When a boron interstitial in zircon-type HfSiO4 (at the energy minimum of the migration path) is calculated with DFT-PBEsol (remark: not checked against measurements), the V_rel (q = +3, EF = VBM) is 5.3 Å³ and the relaxation volume in charge state +3 with the Fermi level at the conduction band minimum is 16.2 Å³.

When a missing oxygen atom in rutile GeO2 (most stable geometry for each charge state) is calculated with DFT (r2SCAN) (remark: not checked against measurements), the defect relaxation volume for q = 0 is 2.2 Å³, the slope of the defect formation energy versus biaxial strain in the (001) plane (tensile positive) for charge state 0 is -122 meV/% and the dE_f/dε (uniaxial stress ∥ [100], tensile ε > 0, q = 0) is -32 meV/%.

When F on O's site next to F on O's site in monoclinic HfO2 in P21/c (in its lowest form at each charge) is calculated with hybrid DFT (HSE06) (remark: the pair may not be bound; not checked against measurements), the V_rel (q = +2, EF = VBM) is 1.1 Å³, the relaxation volume in charge state +2 with the Fermi level at the conduction band minimum is 1.2 Å³, the strain derivative of the defect formation energy, dE_f/dε, for biaxial tension in the (001) plane, q = +2, EF at the VBM is 22 meV/% and the dE_f/dε (uniaxial stress ∥ [100], tensile ε > 0, q = +2, EF = E_VBM) is 56 meV/%.

We ran DFT-PBEsol on interstitial H in wurtzite BeO in P63mc (in the lowest form on its migration path) (remark: not checked against measurements) and found that its V_rel (q = -1, EF = VBM) is 6.5 Å³ and its relaxation volume in charge state -1 with the Fermi level at the conduction band minimum is -1.2 Å³.

We ran DD-r²SCAN on the tungsten-vacancy pair (W_Hf–v_Hf) in Hf1 O4 Zr1 in No. 7 (atomically ordered alloy, global-minimum geometry for each charge state q) (remark: not checked against measurements) and found that its V_rel (q = -3, EF = VBM) is 5.7 Å³ and its relaxation volume in charge state -3 with the Fermi level at the conduction band minimum is -0.8 Å³.

We ran hybrid DFT (HSE06) on interstitial Fe in wurtzite GaN in P63mc (in its lowest form at each charge) (remark: not checked against measurements) and found that its V_rel (q = +2, EF = VBM) is 12.8 Å³, its relaxation volume in charge state +2 with the Fermi level at the conduction band minimum is 25.0 Å³, its strain derivative of the defect formation energy, dE_f/dε, for biaxial tension in the (001) plane, q = +2, EF at the VBM is -312 meV/%, its strain sensitivity of the defect formation energy under [100] uniaxial tensile stress, signed minimum over orientations (q = +2, Fermi level at VBM) is -117 meV/% and its formation energy change per unit tensile strain under [100] uniaxial stress, highest value over orientations, q = +2, EF at the valence band maximum is -101 meV/%.

We ran DFT-PBEsol on an iron interstitial in Si (at the energy minimum of the migration path) (remark: the same calculation in r2SCAN missed its lab check) and found that its defect relaxation volume for q = 0 is -1.7 Å³.

We ran DD-r²SCAN on platinum incorporated on the silicon sublattice in zinc blende SiGe (atomically ordered alloy, global-minimum geometry for each charge state q) (remark: the spin is unsure; not checked against measurements) and found that its V_rel (q = -1, EF = VBM) is 1.4 Å³, its relaxation volume in charge state -1 with the Fermi level at the conduction band minimum is 4.1 Å³, its lowest (most negative or least positive) strain derivative of the formation energy among defect orientations, (001) biaxial tension, charge state -1, Fermi level at the valence band maximum is -129 meV/%, its upper bound over defect orientations of the formation energy change per unit tensile biaxial strain in the (001) plane, charge -1, Fermi level at VBM is 49 meV/%, its strain sensitivity of the defect formation energy under [110] uniaxial tensile stress, signed minimum over orientations (q = -1, Fermi level at VBM) is -109 meV/% and its formation energy change per unit tensile strain under [110] uniaxial stress, highest value over orientations, q = -1, EF at the valence band maximum is 24 meV/%.

We ran DFT (r2SCAN) on C on Si's site in NbSi2 in P6222 and found that its ΔV_rel, 243-site supercell is -7.1 Å³, its shortest defect–Si distance is 2.28 Å, its off-centre displacement of the C defect atom from its site is 0.22 Å and its Bader charge on the C point-defect atom is -1.24 e.

When H migration by the interstitial mechanism in Mo2C in Pbcn (at the highest saddle for diffusion in three dimensions, H next to 4 Mo and 3 C) is calculated with DFT (r2SCAN) (remark: rough, from a coarse k-mesh), the V_rel is 2.9 Å³.

We ran DD-r²SCAN on gold incorporated on the magnesium sublattice in Mg1 O1 (most stable geometry for each charge state) (remark: the spin is unsure; not checked against measurements) and found that its V_rel (q = +1, EF = VBM) is 7.2 Å³ and its relaxation volume in charge state +1 with the Fermi level at the conduction band minimum is 17.5 Å³.

We ran DFT (r2SCAN) on a zinc divacancy (v_Zn–v_Zn) in Ga1 In1 O4 Zn1 in No. 10 (ordered cation sublattice, most stable configuration taken separately for each charge state) (remark: the pair may not be bound; not checked against measurements) and found that its V_rel (q = -3, EF = VBM) is -3.3 Å³ and its relaxation volume in charge state -3 with the Fermi level at the conduction band minimum is -12.8 Å³.

When Cr on Ru's site next to a vacancy of Ru in hcp Ru in P63/mmc (in the lowest form on its migration path) is calculated with RPBE (remark: a rival form or path lies close; the same calculation in PBEsol missed its lab check), the V_rel is -5.8 Å³.

We ran DFT (r2SCAN) on rhenium incorporated on the indium sublattice in c-In2O3 (most stable geometry for each charge state) (remark: not checked against measurements) and found that its V_rel (q = +2, EF = VBM) is -2.6 Å³ and its relaxation volume in charge state +2 with the Fermi level at the conduction band minimum is 8.2 Å³.

When nickel incorporated on the boron sublattice in B1 N1 in No. 216 (most stable geometry for each charge state) is calculated with DD-r²SCAN (remark: not checked against measurements), the defect relaxation volume for q = 0 is 8.6 Å³, the slope of the defect formation energy versus biaxial strain in the (001) plane (tensile positive) for charge state 0 is -344 meV/% and the dE_f/dε (uniaxial stress ∥ [110], tensile ε > 0, q = 0) is -174 meV/%.

We ran DFT (r2SCAN) on an oxygen interstitial in N1 Ta1 in No. 189 (ground-state configuration, O adjacent to 4 Ta and 6 N) (remark: rough, from a coarse k-mesh) and found that its V_rel is 5.4 Å³.

When hydrogen hopping between interstitial positions in B2 Ta1 in No. 191 (highest saddle point for diffusion in the (001) plane, H coordinated by 2 B) is calculated with DFT (r2SCAN) (remark: the real crystal is probably full of vacancies, unlike this ideal one; rough, from a coarse k-mesh), the V_rel is 3.6 Å³.

When interstitial Mg in CuAu-I ordered InGaAs2 in P-4m2 (an ordered alloy, in the lowest form on its migration path) is calculated with DFT (r2SCAN) (remark: a rival form or path lies close; not checked against measurements), the V_rel (q = +2, EF = VBM) is 23.4 Å³ and the relaxation volume in charge state +2 with the Fermi level at the conduction band minimum is 54.1 Å³.

We ran DFT (r2SCAN) on As on N's site in wurtzite AlN in P63mc (in its lowest form at each charge) (remark: not checked against measurements) and found that its V_rel (q = +1, EF = VBM) is 16.7 Å³, its relaxation volume in charge state +1 with the Fermi level at the conduction band minimum is 23.5 Å³, its strain derivative of the defect formation energy, dE_f/dε, for biaxial tension in the (001) plane, q = +1, EF at the VBM is -334 meV/% and its dE_f/dε (uniaxial stress ∥ [100], tensile ε > 0, q = +1, EF = E_VBM) is -119 meV/%.

When boron incorporated on the silicon sublattice in Co1 Si2 in No. 225 is calculated with DFT (r2SCAN), the ΔV_rel, 192-site supercell is -6.2 Å³, the shortest defect–Co distance is 1.98 Å, the off-centre displacement of the B defect atom from its site is 0.51 Å and the Bader charge on the B point-defect atom is -0.28 e.

We ran DFT-PBEsol on a magnesium-vacancy complex (Mg_Ti–v_Ti) in alpha-Ti in No. 194 (at the energy minimum of the migration path) (remark: a rival form or path lies close; this method missed its lab check) and found that its V_rel is -3.3 Å³.

When Pb_Al at the (111) CTB in Al in No. 225 is calculated with r²SCAN (VASP), the defect relaxation volume away from the fault, in the bulk-like region is 16.6 Å³.

When C on O's site next to Cl on O's site in β-Ga2O3 in C2/m (in its lowest form at each charge) is calculated with DD-r²SCAN (remark: not checked against measurements), the V_rel (q = -1, EF = VBM) is 19.9 Å³, the relaxation volume in charge state -1 with the Fermi level at the conduction band minimum is 12.7 Å³, the strain derivative of the defect formation energy, dE_f/dε, for biaxial tension in the (001) plane, q = -1, EF at the VBM is -329 meV/% and the dE_f/dε (uniaxial stress ∥ [100], tensile ε > 0, q = -1, EF = E_VBM) is -88 meV/%.

We ran DFT-PBEsol on the oxygen-vacancy pair (O_F–v_F) in fluorite CaF2 (at the energy minimum of the migration path) (remark: not checked against measurements) and found that its defect relaxation volume for q = 0 is 1.1 Å³.